| formula | system | theory | remark | result |
|---|---|---|---|---|
| dehydrated amorphous SiO₂ with strained, exposed Si sites and 1.4 free OH/nm² | C atom (bonded to 3 H and C; one of 2 alike) of intact adsorbed AlMe2(OiPr), surface coverage 0.69 nm⁻² | r2SCAN on r2SCAN+rVV10 geometries | one small patch, and a learned potential made the glass; the surface is metastable, as it has a lower form; at best metastable, as a reacted form is lower | Q_Bader of C (ground state) 0.00 e; Q_Bader of C (final state, incl. core-hole charge) -1.14 e; Bader electrons gained by the adsorbate upon core-hole creation (overestimates the charge transfer) 0.08; initial-state ΔBE(C 1s) range across like atoms (max − min) 0.05 eV |
| isolated Sr⁰–Rh⁰ atom pair | lowest-energy state found, with respect to the isolated atoms | scalar-relativistic LDA | not checked against measurements | V(r = 1.3 Å) 39.64 eV; V(r = 1.4 Å) 22.53 eV; V(r = 1.5 Å) 11.73 eV; V(r = 1.6 Å) 4.992 eV; V(r = 1.8 Å) -1.500 eV; V(r = 2 Å) -3.442 eV |
| amorphous InGaZnO4 of low density (5.53 g/cm³) | O atom (bonded to 3 In and 1 Zn; 3.24 Å from the defect) at interstitial H (charge +1; as a hydroxyl; nearest metals Zn at 2.4 Å, Zn at 2.5 Å, Zn at 2.7 Å, In at 3.1 Å and Ga at 3.4 Å) | r2SCAN | not checked against measurements; a learned potential made the glass; includes a lasting rearrangement of the glass; without the cell's charged background, about 0.2 eV higher per unit of positive charge; with the core hole its sign may differ | initial-state ΔBE(O 1s) vs. the O mean in the defect-free film 0.41 eV; defect-induced initial-state shift in the O 1s binding energy of the same atom 0.17 eV |
| bare (111)-oriented copper surface | surface Cu atom (bonded to 9 Cu, and to Si of the adsorbate; level with the adsorbate-free surface's top heavy atom) beside reacted SiCl4 (split into Cl3Si (on Cu) and Cl (on Cu)), surface coverage 1.14 nm⁻² | r2SCAN ΔSCF on r2SCAN+rVV10 geometries | its lab check passed, but had no case like this; other products may be lower | Cu 2p3/2 XPS peak position on a Fermi-referenced binding-energy scale calibrated with one measured line 933.28 eV; Cu 2p3/2 BE shift from the substrate signal 0.47 eV; initial-state contribution to the Cu 2p3/2 core-level shift relative to the substrate peak 0.69 eV; final-state contribution to the Cu 2p3/2 core-level shift relative to the substrate peak -0.22 eV |